First-principles data

Within r²SCAN, orthorhombic Al4NiMg (space group Pmma, No. 51) is found to have a DOS at the Fermi level of 0.28 per eV per atom.